DFT results

Compound & Case & Functional & Shortest Hf–O bond [Å] & Longest Hf-O bond distance [Å] & d(Hf–Cl_ads) [Å] \\
\hline
bare monoclinic HfO2(-111) & surface Hf atom (bonded to 6 O, and to Cl of the adsorbate; 1.4 Å below the adsorbate-free surface's top heavy atom; one of 3 alike) beside intact adsorbed TiCl4, coverage 0.76 per nm² & r2SCAN+rVV10 & 2.03 & 2.17 & 2.77 \\